Simulation summary

| crystal | symmetry | case | method | result |
|---|---|---|---|---|
| TiMg6O8 | #225 | - | PET-OMat-S (machine-learned potential) | lowest optical phonon frequency at Γ (imaginary shown as negative) 181.5 1/cm; κl,avg (300 K) 10.18 W m-1 K-1; direction-averaged lattice contribution to the thermal conductivity at room temperature with every element isotopically pure 10.34 W m-1 K-1 |
| GaN (gallium(III) nitride) | - | +3% biaxial strain in (10-10), no Poisson relaxation | PET-MAD-S 1.6 (machine-learned potential) | lowest optical phonon frequency at Γ (imaginary shown as negative) 141.6 1/cm |